Simulation summary

With SOGGA, we obtain for BaIrAsO6 [P312, trigonal] an elastic constant C44 of 35.59 GPa, a largest spin moment on one atom of 1.066 μB, a Poisson's ratio (Hill average) of 0.327, a longitudinal speed of sound in a polycrystal of 5.038 km/s, a transverse speed of sound in a polycrystal of 2.555 km/s and an elastic Debye temperature of 351.1 K.
With EAM (force field), we obtain for Ti2CuAl3 [R-3m, rhombohedral] (remark: doubtful: it relaxed to a cell whose proportions differ from the given one's by over 8%) an elastic constant C44 of 25.97 GPa, a Poisson's ratio (Hill average) of 0.337, a longitudinal speed of sound in a polycrystal of 4.952 km/s, a transverse speed of sound in a polycrystal of 2.456 km/s and an elastic Debye temperature of 324.6 K.